Task: estimate the DFT-r2SCAN result for Sc6BiAs2P3 (C2/m).
Answer: formation energy -1.48 eV atom⁻¹